crystal; system; method; remark; result
amorphous In-Ga-Zn oxide (In:Ga:Zn = 2:1:2); "Zn atom (bonded to 4 O; 3.02 Å from the defect) at interstitial H (charge -1; as a hydroxyl; nearest metals Zn at 2.4 Å, In at 2.5 Å, Zn at 2.6 Å, Zn at 3.0 Å and In at 3.0 Å)"; r2SCAN meta-GGA; "such values missed their lab check; a learned potential made the glass; it may ionize in a larger cell; metals trap two of the electrons, and in HSE06 such forms are almost never as stable as charge +1; includes a lasting rearrangement of the glass; the sign means little, as η is near 1"; "electric quadrupole interaction constant C_Q(⁶⁷Zn) 17.4 MHz; electric-field-gradient (EFG) asymmetry η 0.96"
amorphous phase of In-Ga-Zn-O with 2:1:3 cation stoichiometry; "Zn atom (bonded to 4 O; 2.47 Å from the defect) at an O vacancy (charge 0; the missing O was bonded to 2 In and 2 Zn; nearest metals In at 1.6 Å, Zn at 1.8 Å, In at 2.3 Å, Zn at 2.5 Å and Zn at 3.4 Å)"; HSE06 on r2SCAN geometries; "such values missed their lab check; a learned potential made the glass"; electric quadrupole interaction constant C_Q(⁶⁷Zn) 30.2 MHz
a-GaZnO (Ga:Zn = 1:5); Zn atom (bonded to 4 O at 1.95 to 1.98 Å), quenched structure 4, no defects; r2SCAN meta-GGA; "such values missed their lab check; a learned potential made the glass"; "electric quadrupole interaction constant C_Q(⁶⁷Zn) 14.4 MHz; electric-field-gradient (EFG) asymmetry η 0.64"
a-GaZnO (Ga:Zn = 1:2); "Zn atom (bonded to 4 O; 2.62 Å from the defect) at an O vacancy holding two H (charge +2; as one H on metal and a hydroxyl; the missing O was bonded to 1 Ga and 3 Zn; nearest metals Ga at 1.7 Å, Zn at 2.1 Å, Zn at 2.3 Å, Zn at 2.9 Å and Ga at 3.4 Å)"; LAK on r2SCAN geometries; "such values missed their lab check; a learned potential made the glass"; electric quadrupole interaction constant C_Q(⁶⁷Zn) 25.6 MHz
amorphous In-Ga-Zn oxide (In:Ga:Zn = 1:3:6); "Zn atom (bonded to 4 O; 3.49 Å from the defect) at an O vacancy (charge +2; the missing O was bonded to 2 Ga and 1 Zn; nearest metals Ga at 2.0 Å, Zn at 2.5 Å, Zn at 3.1 Å, Ga at 3.2 Å and Zn at 3.4 Å)"; r2SCAN meta-GGA; "such values missed their lab check; a learned potential made the glass; includes a lasting rearrangement of the glass"; "electric quadrupole interaction constant C_Q(⁶⁷Zn) 14.9 MHz; electric-field-gradient (EFG) asymmetry η 0.58"
amorphous In-Ga-Zn oxide (In:Ga:Zn = 1:1:4); "Zn atom (with a share of the trapped electrons; neighbours O at 2.03, 2.06 and 2.06 Å; nearest metal Zn at 2.45 Å; 2.31 Å from the defect) at interstitial H (charge -1; as a hydroxyl; nearest metals Zn at 2.3 Å, Zn at 2.5 Å, Zn at 2.5 Å, Zn at 2.6 Å and Zn at 2.9 Å)"; r2SCAN meta-GGA; "such values missed their lab check; a learned potential made the glass; metals trap two of the electrons, and in HSE06 such forms are almost never as stable as charge +1; includes a lasting rearrangement of the glass"; "electric quadrupole interaction constant C_Q(⁶⁷Zn) -13.0 MHz; electric-field-gradient (EFG) asymmetry η 0.27"
amorphous In-Zn oxide (In:Zn = 2:1); "Zn atom (bonded to 4 O; 3.83 Å from the defect) at interstitial H (charge -1; as a hydroxyl; nearest metals Zn at 2.5 Å, Zn at 2.6 Å, Zn at 2.6 Å, In at 2.7 Å and In at 2.8 Å)"; LAK on r2SCAN geometries; "such values missed their lab check; a learned potential made the glass; it may ionize in a larger cell; metals trap two of the electrons, and in HSE06 such forms are almost never as stable as charge +1"; electric quadrupole interaction constant C_Q(⁶⁷Zn) 26.2 MHz
a-InZnO (In:Zn = 1:5); "Zn atom (bonded to 4 O; 2.99 Å from the defect) at interstitial H (charge -1; as H on metal; nearest metals In at 1.8 Å, Zn at 1.8 Å, Zn at 2.8 Å, Zn at 2.9 Å and Zn at 3.0 Å)"; LAK on r2SCAN geometries; "such values missed their lab check; a learned potential made the glass; usually not the lowest form at this charge"; electric quadrupole interaction constant C_Q(⁶⁷Zn) 19.3 MHz